Ca2Ge4Pt3Ta (P-4m2, tetragonal) by r2SCAN (remark: metallic, and in good metals electrons carry most of the heat) -> Pugh's ductility index (B/G) 3.89, speed of longitudinal sound waves 4.04 km/s, shear sound velocity 1.77 km/s, Debye velocity 2.00 km/s, Debye temperature 223 K, minimal lattice thermal conductivity (k_min) 0.59 W/m·K
Bi2CaEuRb2 (P-4m2, tetragonal) by r2SCAN+rVV10 shifted to the HSE06 gap -> ordinary refractive index at 589 nm 2.76, RI at 589 nm (along c) 2.62
BeCN2 (Cm, monoclinic) by r2SCAN+rVV10 shifted to the HSE06 gap -> photon energy at which the direct absorption coefficient reaches 1 μm⁻¹ 5.39 eV, theoretical absorption onset energy minus bandgap 1.63 eV, photon energy at which the direct absorption coefficient reaches 10 μm⁻¹ 5.44 eV, direct absorption coefficient at 589 nm 0.00 per μm, ideal solar cell efficiency for a 0.5 μm thick absorber with direct absorption only 0.0 %
LaPd2RhSn3Y2 (Amm2, orthorhombic) by r2SCAN -> mean atomic volume 22.2 Å³ per atom
Ba2GaAl4Ge3 (P-4m2) by r2SCAN -> worst-axis resistivity scaling figure of merit ρ0 × λ 129 ×10⁻¹⁶ Ω m²
CaCl2CsI (P4/mmm, tetragonal) by r2SCAN+rVV10 -> magnitude of the Ca quadrupole coupling constant 2.01 MHz, highest pure quadrupole resonance frequency of calcium 0.431 MHz, main component Vzz of the EFG tensor at I 11.1 ×10²¹ V/m², I-site field-gradient asymmetry parameter 0.00, magnitude of the I quadrupole coupling constant 185 MHz, highest pure quadrupole resonance frequency of iodine 55.5 MHz
LaMgGa3 (I-4m2) by r2SCAN -> DOS at the Fermi level 0.46 per eV per atom
Sr3AlGe3 (C2/m) by r2SCAN -> worst-axis resistivity scaling figure of merit ρ0 × λ 123 ×10⁻¹⁶ Ω m²
Fe2S2Tl (Cmcm, orthorhombic) by r2SCAN -> maximum integrated spin magnetization within an atomic sphere 2.94 μB
NiS4V2 (C2/m, monoclinic) by r2SCAN -> Ni atomic magnetic moment μ(Ni) -1.24 μB, V atomic magnetic moment μ(V) 1.57 μB
IrSr2Zn2 (C2/m, monoclinic) by r2SCAN -> electron occupation of the 5d subshell per iridium atom 8.8, occupied Ir 5d band center relative to the Fermi level -2.03 eV, electron occupation of the 3d subshell per zinc atom 10, occupied Zn 3d band center relative to the Fermi level -7.27 eV
Y5Te4Se (I4/mmm) by r2SCAN+rVV10 -> ε2^inter(3 eV) 2.9, ε2^inter(5 eV) 9.5